Calculated properties

| crystal | system | method | remark | result |
|---|---|---|---|---|
| thermal atomic layer deposition of TiN from TiF4 followed by N2H4 on the mixed N/Ti-terminated TiN(100) surface | doses: 10 Pa for 2 s then 100 Pa for 10 s, with 5 s purges | a mean-field microkinetic model on rev-vdW-DF2 (worse than guessing on published processes) | this model missed its lab check; the model lacks some of a nitride's states, so a lack of growth may be false; no growth of TiN; that may be false, as this functional puts deposition too far uphill | net N deposition per ALD cycle at 400 °C 0.00 atoms/nm²; net Ti deposition per ALD cycle at 400 °C 0.00 atoms/nm² |
| thermal ALD of TaN on N-terminated ε-TaN(10-11) from TaBr5, then N2H4 | doses: 10 Pa for 2 s then 100 Pa for 10 s, with 5 s purges | a mean-field microkinetic model on r2SCAN+rVV10//rev-vdW-DF2 (worse than guessing on published processes) | this model missed its lab check; the model lacks some of a nitride's states, so a lack of growth may be false; no growth of TaN; that may be false, as this functional puts deposition too far uphill | net N deposition per ALD cycle at 400 °C 0.00 atoms/nm²; net Ta deposition per ALD cycle at 400 °C 0.00 atoms/nm² |